Ba4CuZn (space group P4/mmm), on the lattice of Ba4AgZn; DFT-r2SCAN; average nearest-neighbor distance: 3.489 Å; avg. NN distance at the Cu site (8 neighbors): 3.468 Å
ordered TiPtGe0.5Si0.5 (space group R3m, no. 160), -2.25% [0001] uniaxial strain, lateral dimensions fixed; DFT-r2SCAN; average nearest-neighbor distance: 2.506 Å; d_min(Si–first shell): 2.483 Å; longest center-to-vertex distance in the Si coordination polyhedron: 2.535 Å
IrCoGeSi (space group Pmn21), on the lattice of IrPdGeSi; DFT-r2SCAN; average nearest-neighbor distance: 2.395 Å; avg. NN distance at the Co site (10 neighbors): 2.692 Å
ordered Hg0.2Cd0.8S0.2Te0.8 (space group R3m, no. 160), using the HgZn4STe4 cell parameters; DFT-r2SCAN; average nearest-neighbor distance: 2.607 Å; mean first-shell distance at the Cd site: 2.617 Å
alpha-ZnP2 (space group P43212), +4.5% shear strain between [001] and [100]; DFT-r2SCAN; average nearest-neighbor distance: 2.231 Å; d_min(P–first shell): 2.168 Å; longest center-to-vertex distance in the P coordination polyhedron: 2.408 Å
CdAl2Te4 (space group P-42m), on the lattice of ZnAl2Te4; DFT-r2SCAN; average nearest-neighbor distance: 2.645 Å; avg. NN distance at the Cd site (4 neighbors): 2.768 Å
ordered CaZr0.5Ti0.5O3 (space group C2/m, no. 12), using the Sr2ZrTiO6 cell parameters; DFT-r2SCAN; average nearest-neighbor distance: 2.095 Å; avg. NN distance at the Ca site (5 neighbors): 2.478 Å
barium zincate (space group P3_121, no. 152), -3% [1-100] uniaxial strain, lateral dimensions fixed; DFT-HSE06; average nearest-neighbor distance: 2.083 Å; d_min(Zn–first shell): 1.909 Å; longest center-to-vertex distance in the Zn coordination polyhedron: 2.026 Å
α-tin monosulfide, under biaxial strain of -3.6% in the (010) plane, other dimensions fixed; DFT-r2SCAN; average nearest-neighbor distance: 2.627 Å; d_min(S–first shell): 2.627 Å; longest center-to-vertex distance in the S coordination polyhedron: 2.637 Å
paramontroseite vanadium dioxide, +1.8% [001]/[100] shear strain; DFT-r2SCAN; average nearest-neighbor distance: 1.845 Å; d_min(O–first shell): 1.833 Å; longest center-to-vertex distance in the O coordination polyhedron: 2.099 Å
GeC2N2S2 (space group P-1), on the lattice of SnC2N2S2; r2SCAN+rVV10; average nearest-neighbor distance: 1.409 Å; avg. NN distance at the Ge site (2 neighbors): 1.964 Å
Cu1 Nb1 Ti2 (space group Fm-3m, no. 225), using the Ti2NbPd cell parameters; DFT-r2SCAN; average nearest-neighbor distance: 2.749 Å; avg. NN distance at the Cu site (8 neighbors): 2.749 Å
Li1 N1 S1 Th1 (space group R-3m, no. 166), using the LiThNSe cell parameters; DFT-r2SCAN; average nearest-neighbor distance: 2.438 Å; avg. NN distance at the S site (4 neighbors): 2.545 Å
Al5 As7 In2 (space group R3m, no. 160), using the In2Al5P7 cell parameters; DFT-r2SCAN; average nearest-neighbor distance: 2.394 Å; avg. NN distance at the As site (4 neighbors): 2.427 Å
O6 Ra2 Sn1 Zr1 (space group Fm-3m, no. 225), under biaxial strain of +2% in the (001) plane, other dimensions fixed; DFT-r2SCAN; average nearest-neighbor distance: 2.298 Å; d_min(Ra–first shell): 3.007 Å; longest center-to-vertex distance in the Ra coordination polyhedron: 3.036 Å
Sr2Ca2Bi2S (space group I4/mmm), -4.5% uniaxial strain along [001], other dimensions held; DFT-HSE06; average nearest-neighbor distance: 2.878 Å; d_min(Bi–first shell): 3.240 Å; longest center-to-vertex distance in the Bi coordination polyhedron: 3.771 Å
Cd2PbO4 (space group C2/m); DFT-r2SCAN; average nearest-neighbor distance: 2.135 Å; b lattice parameter: 3.414 Å; c lattice constant: 5.709 Å; angle β between the conventional lattice vectors a and c: 115.5 degrees; avg. NN distance at the Pb site (6 neighbors): 2.208 Å
ordered Ga0.75Al0.25N (space group P-43m, no. 215), under biaxial strain of +2.4% in the (001) plane, other dimensions fixed; DFT-r2SCAN; average nearest-neighbor distance: 1.945 Å; d_min(N–first shell): 1.922 Å; longest center-to-vertex distance in the N coordination polyhedron: 1.983 Å
Pb1 Se1 Sn4 Te4 (space group I4mm, no. 107), under biaxial strain of +3% in the (100) plane, other dimensions fixed; DFT-r2SCAN; average nearest-neighbor distance: 2.964 Å; d_min(Te–first shell): 2.980 Å; longest center-to-vertex distance in the Te coordination polyhedron: 3.829 Å
Pt2Ga2Al (space group P-3m1), on the lattice of Ni2Ga2Al; DFT-r2SCAN; average nearest-neighbor distance: 2.359 Å; avg. NN distance at the Pt site (11 neighbors): 2.549 Å
Cl1 H2 Hg1 N1 (space group Pmma, no. 51), +1% [010] uniaxial strain, lateral dimensions fixed; HSE06+D3; average nearest-neighbor distance: 1.492 Å; d_min(Hg–first shell): 2.086 Å; longest center-to-vertex distance in the Hg coordination polyhedron: 2.086 Å
C1 Mo2 Si2 Sr1 (space group P4/mmm, no. 123), +3.6% [100]/[001] shear strain; DFT-r2SCAN; average nearest-neighbor distance: 2.360 Å; d_min(Si–first shell): 2.523 Å; longest center-to-vertex distance in the Si coordination polyhedron: 2.637 Å
Au1 Ba2 Cu1 (space group R3m, no. 160), +2.4% [1-100] uniaxial strain, lateral dimensions fixed; DFT-r2SCAN; average nearest-neighbor distance: 3.026 Å; d_min(Au–first shell): 2.689 Å; longest center-to-vertex distance in the Au coordination polyhedron: 2.716 Å
CuAl2-type In2Cu, +3% [001]/[100] shear strain; DFT-r2SCAN; average nearest-neighbor distance: 2.753 Å; d_min(Cu–first shell): 2.685 Å; longest center-to-vertex distance in the Cu coordination polyhedron: 2.841 Å